Computed values

According to PBEsol on HSE06 geometries, Kᵢ–Zr_Si in α-quartz SiO₂ (P3₂21) (charge 0, spin 1/2, about C1 symmetry, nucleus: K with 8 O at 2.43 to 3.04 Å, part of the defect, 3.22 Å from the atom with the most spin) (remark: this charge is never the stable one) has a C_Q(³⁹K) of -4.94 MHz and a net unpaired spin inside the atomic Voronoi polyhedron of 0.012 electrons. At the rev-vdW-DF2 level, gaseous Zr(C15H39N4Si3)(Me) (C15H39N4Si3 has SMILES C[Si](C)(C)[N-]CCN(CC[N-][Si](C)(C)C)CC[N-][Si](C)(C)C) (from the crystal with space group Pbca, 8 formula units per primitive cell) shows a magnitude of the molecular dipole of 3.31 D, a mean r(Zr–N) of 2.226 Å and a mean r(Zr–C) of 2.293 Å. At the r2SCAN+rVV10 + transition-state theory with a kT/h prefactor level, a Ga dangling bond (backed by three As) near the interface of Al2O3 on In0.5Ga0.5As(110) (1.2 Å into the In0.5Ga0.5As from interface 1, the upper (110) face of In0.5Ga0.5As against Al2O3, total charge 0, reaction: Ga• + H2 → Ga-H + H) (remark: one path at one site in one model; the released atom ends up bonded, not free; not checked against measurements) shows a decadic logarithm of the forward rate constant in 1/s, corrected for zero-point energy, at 125 °C of 7.1 and a decadic logarithm of the forward rate constant in 1/s, corrected for zero-point energy, at 400 °C of 9.7. According to r2SCAN meta-GGA, an O atom (bonded to 3 Ga; 3.01 Å from the defect) at interstitial H (charge -1; as H on metal; nearest metals Ga at 1.6 Å, Ga at 2.8 Å, Ga at 2.9 Å, Ga at 3.0 Å and Ga at 3.2 Å) in glassy Ga₂O₃ (remark: not checked against measurements; a learned potential made the glass; usually not the lowest form at this charge; without the cell's charged background, about 0.2 eV higher per unit of positive charge; with the core hole its sign may differ) has an initial-state ΔBE(O 1s) vs. the O mean in the defect-free film of 0.27 eV and an O 1s binding energy shift without final-state effects, relative to the same atom in the absence of the defect of -0.11 eV. At the HSE06 (relaxed in HSE06) level, F occupying the oxygen site in amorphous 2:1:2 In-Ga-Zn oxide (at an O site originally bonded to Ga at 1.90 Å, In at 2.04 Å, In at 2.11 Å) (remark: a learned potential made the glass; not checked against measurements; one site in one model) shows a Fermi level, counted upwards from the conduction band minimum, at which the ion takes two electrons and parts into a neutral O vacancy and a distant ion (charge +1) of 0.51 eV. At the rev-vdW-DF2 on r2SCAN+rVV10 geometries level, the reaction Si-O + CH3OH → Si-OCH3 + H-O of one molecule with one Si-O bond in B/P co-doped amorphous silica (3 B and 2 P per 14 Si, Si₂₈B₆P₄O₇₅ supercell) (at one 1.62 Å bond picked as typical, with the attacked Si bonded to 4 O, and the leaving O to 2 Si at an angle of 143° to the bond) (remark: not checked against measurements; the glass is a bond-switching model) shows a pre-reactive complex energy relative to the separated reactants (free molecule and empty glass) of 0.22 eV. At the LAK on r2SCAN geometries level, anatase-phase TiO₂ (space group I41/amd) with 6.25% of the Ti atoms replaced by Ta (1.8×10²¹ cm⁻³) (periodic array of neutral dopants, at the undoped r2SCAN lattice, no spin-orbit coupling) (remark: the same calculation in HSE06 missed its lab check) shows a computed change in E_g with doping (host-like valence edge to host-like conduction edge) of 0.145 eV. At the HSE06 hybrid DFT level, Te_Ge in Ge (neutral) (remark: from a small supercell, whose images affect the defect strongly; the force constants are rough) shows an isotropic on-site force constant of Te of 7.6 eV/Å². At the HSE06 on r2SCAN+rVV10 geometries level, Zn/Sb co-substituted anatase TiO₂ with 2 Zn and 4 Sb on the Ti sublattice per 12 f.u. (lowest arrangement found, stress-free, space group Cc) (remark: not checked against measurements) shows a computed band-gap energy of 4.6 eV. At the r2SCAN molecular dynamics level, a primary knock-on oxygen atom in HfO₂ (monoclinic baddeleyite structure, axes a < b < c, β = 99°, bonded to 3 Hf, 192-atom cell at 0 K, kicked along [1 -0.98 0.34], 17° from pointing at a bonded neighbour, on a line that passes 0.6 Å from the Hf atom 2.0 Å ahead) shows a max. PKA displacement (E_PKA = 35.7 eV) of 2.67 Å. At the HSE06 hybrid DFT level, W_Zr in monoclinic ZrO₂ (charge +1, spin 1/2, about C1 symmetry, nucleus: O with 1 W at 1.91 Å and 2 Zr at 2.18 to 2.21 Å, 1.91 Å from the atom with the most spin) shows a principal component of A(¹⁷O) with the smallest absolute value of 6.85 MHz, a ¹⁷O principal hyperfine coupling constant (middle by magnitude) of -9.45 MHz, a ¹⁷O principal hyperfine coupling constant (largest in magnitude) of 12.6 MHz and a core correction A_1c to the ¹⁷O Fermi-contact hyperfine coupling of 1.04 MHz. At the TASK on r2SCAN+rVV10 geometries level, a short-circuited Ru(0001)/ZrO₂(111)/Ru(0001) capacitor with a polar Pca2_1 film (6 cation planes thick, hcp Ru strained to fit the film, abrupt single-domain model, polarization counted from cubic fluorite, with 1/2 O added and 1/2 H added for each outermost cation at its top interface, polarized toward the top interface) (remark: not checked against measurements) shows an out-of-plane electric field in the film (negative when opposite to the polarization) of 4.7 MV/cm. According to r2SCAN+rVV10, a vacuum-separated Hf₀.₅Zr₀.₅O₂ (101) slab containing 6 cation planes and constructed from the tetragonal structure (space group P42/nmc) (indexed on a 3.6 × 3.6 × 5.2 Å cell, Hf and Zr in alternate planes, bare, doped with 2 Sc for Hf and 1 O vacancy per 45 Å² cell, dopants in the second cation layer) (remark: not checked against measurements; the doped film is only metastable) has an average effective coordination number (ECN) of scandium atoms of 6.7, a mean distance from Sc to its bonded neighbours of 2.194 Å, an average atoms-in-molecules (AIM) charge on scandium of 2.14 e, a Sc–Sc nearest-neighbour separation of 3.61 Å, a minimum distance r_min from Sc to the O vacancy site of 4.11 Å and an average change in bond vectors far from the dopants of 0.01 Å. At the RPBE ΔSCF on r2SCAN+rVV10 geometries level, an F atom (in F5W; bonded to W, and to Ti of the surface; one of 4 alike) of the adsorbed product of the step WF6 → WF5* + F* on clean (100) surface of TiN (coverage 0.86 per nm²) (remark: not checked against measurements; the program warned about the relaxation's electronic state; the product may have lower forms) shows a F 1s binding energy shift relative to F bonded to W in gas-phase WF₆ (work function of the adsorbate-free surface added) of -5.47 eV. At the RPBE at r2SCAN's lattice level, N_O–Ge_In in bixbyite In₂O₃ (charge +3, C1 symmetry, local vibrational mode: the 2nd highest of 2, mainly a stretch of Ge-N) (remark: its lab check passed, but had no case like this) shows a harmonic wavenumber ν̃ of 671 cm^-1. According to LAK ΔSCF on r2SCAN geometries, a Zn atom (neighbours O at 2.00, 2.02, 2.05 and 2.11 Å; H at 1.72 Å; nearest metal In at 2.81 Å; 1.72 Å from the defect) at interstitial H (charge -1; as H on metal; nearest metals Zn at 1.7 Å, In at 1.8 Å, Zn at 2.8 Å, Ga at 3.1 Å and In at 3.2 Å) in amorphous In-Ga-Zn oxide (In:Ga:Zn = 3:1:1) (remark: not checked against measurements; a learned potential made the glass; usually not the lowest form at this charge; without the cell's charged background, about 0.2 eV higher per unit of positive charge) has an E_B(Zn 2p) − ⟨E_B(Zn 2p, defect-free film)⟩ of 0.11 eV. According to rev-vdW-DF2, Ru(101̄0) with subsurface interstitial H (1.4 H atoms/nm², most stable site 2.15 to 4.3 Å deep) has an absorption energy per H atom with respect to H₂ gas (negative when exothermic) of 0.39 eV. According to LAK ΔSCF on r2SCAN geometries, a Zn atom (with a share of the trapped electrons; neighbours O at 1.92, 1.95 and 2.29 Å; nearest metal Zn at 2.43 Å; 2.55 Å from the defect) at interstitial H (charge -1; as a hydroxyl; nearest metals Zn at 2.4 Å, Zn at 2.4 Å, Zn at 2.5 Å, Zn at 2.6 Å and Zn at 2.6 Å) in amorphous indium zinc oxide with an atomic In:Zn ratio of 1:5 (remark: not checked against measurements; a learned potential made the glass; it may ionize in a larger cell; metals trap two of the electrons, and in HSE06 such forms are almost never as stable as charge +1; includes a lasting rearrangement of the glass; without the cell's charged background, about 0.2 eV higher per unit of positive charge) has an E_B(Zn 2p) − ⟨E_B(Zn 2p, defect-free film)⟩ of -0.09 eV. At the ωB97M-V//ωB97X-D3(BJ) level, the gas-phase dissociation ZrF4(NCMe)⁻ (rearranged) → ZrF3(NCMe)⁻ + F (NCMe: acetonitrile) (remark: not checked against measurements; the ion may have a lower form) shows an E_diss at 0 K of 4.88 eV. According to r2SCAN meta-GGA, interstitial C near the interface of SiO2 on 4H-SiC(1-100) (2.4 Å into the 4H-SiC from interface 1, bonded to 1 C + 2 Si at charge +2, bonded to 1 C + 3 Si at charge -2, Fermi level at the VBM of 4H-SiC, against graphite) (remark: one site in one model; the defect moves or rebonds away from this site; not checked against measurements) has a defect formation energy in charge state 0 of 5.86 eV. According to HSE06-D3(BJ)//r2SCAN+rVV10 with a ωB97M-V cluster correction, the reaction Ga(CH3)2* + H* → GaCH3* + CH4(g) (elimination from an adsorbed fragment; the group's CH3 leaves with the other site's H, and its Ga atom bonds to that site) at the two atoms of one dimer (Si-Ga(CH3)2 and Si-H) on otherwise H-terminated Si(001)-(2×1) (2.36 nm² cell) (remark: not checked against measurements) has an E(separated products) − E(initial state) of 1.11 eV, a reaction energy to the bound products, pre-desorption of 0.93 eV and a desorption energy of the gaseous byproduct of 0.17 eV. According to RPBE-D3(0) on r2SCAN+rVV10 geometries, one HF molecule on free-standing monolayer 1H-MoS2 with a vacancy of one Mo and three of its S neighbours (cut from the upper face) (remark: r2SCAN+rVV10 missed its lab check on the few such cases measured; the defect has reconstructed, with an atom moved to another site; the molecule can also react with the sheet) has an energy of the upper-side physisorbed state relative to the separated gas and sheet, negative if bound of -0.146 eV. According to HISS, Ir_Ti in tetragonal TiSrO₃ (I4/mcm) (net spin 3 μB at charge +2 and 2 μB at charge +1) (remark: depends on the cell's size; may include a distortion of the host itself; such barriers missed their lab check, and real ones can be far lower) has a ΔE_b for e⁻ capture (Marcus), initial charge state +2 of 0.66 eV, a ΔE_b for hole capture, q = +1 (classical, from potential energy curves along the configuration coordinate) of 0.09 eV and a hole capture barrier from Marcus theory (initial charge state +1) of 0.07 eV. According to PBEsol on rescaled r2SCAN geometries, an additional N atom in a-Ta₅₀Si₂₀N₃₀ (mean over cells, without zero-point energy) (remark: not checked against measurements; exchange with the host's own atoms wasn't searched, and may be easier; for H in metallic glasses such barriers are mostly above the measured ones; a learned potential made the glass) has an overall activation barrier per atom for permeation from N₂ in the gas phase of 0.63 eV.